First-principles data

Calculations on the reaction O-H* + Ru(EtCp)2 → O-Ru(EtCp)* + EtCpH (Ru(EtCp)2 = bis(ethylcyclopentadienyl)ruthenium) at a full inhibitor layer of tris(dimethylamino)(methyl)silane (bound by SiMe(NMe2)3 + H* → SiC5H15N2* + C2H7N; 0.7 per nm²) on methyl-functionalized amorphous SiO2 (model of SiOCH) with 2.8 Si-CH3/nm² and 1.4 OH/nm² (10 Pa gas pressure, 1.45 nm² cell) with transition-state theory on rev-vdW-DF2//r2SCAN+rVV10 (remark: not checked against measurements; one patch of a glass that a learned potential made; the slab may have a lower form; with estimated vibrations) yield an Arrhenius activation energy E_a with the adsorbed state as initial state, T = 250 °C of 2.27 eV, a log10(k/s⁻¹) from the adsorbed state at 250 °C of -8.7, a log k_b (base 10, backward reaction, s⁻¹) at 250 °C of 7.7, an E_A (Arrhenius) for volatile product desorption at 250 °C of 1.36 eV, a decadic logarithm of the rate constant for release of the gaseous product from the surface in s⁻¹ at 250 °C of 6.2 and a log10 of the reaction probability at 250 °C of -23.5.

With transition-state theory on r2SCAN+rVV10, we obtain for the reaction pyrrole → NC4H4* + H* (by N-H scission, opening one of the surface's Si-N bonds) on a-Si3N4 with 4.3 NH2/nm² and 4.3 NH/nm² (10 Pa gas pressure, 1.16 nm² cell) (remark: this method missed its lab check on sticking probabilities; a lower path may exist; its edge-sharing tetrahedra may be unusually reactive; one patch of a glass that a learned potential made; the slab has a lower form) an Arrhenius activation energy E_a with the adsorbed state as initial state, T = 250 °C of 1.44 eV, a log10 of the first-order pre-exponential factor for reaction of the adsorbed species in s⁻¹ at 250 °C of 12.6, a log10(k/s⁻¹) from the adsorbed state at 250 °C of -1.3, a log k_b (base 10, backward reaction, s⁻¹) at 250 °C of 0.5 and a base-10 logarithm of the per-site forward rate in s⁻¹ at 250 °C, assuming no reverse reaction of -6.4.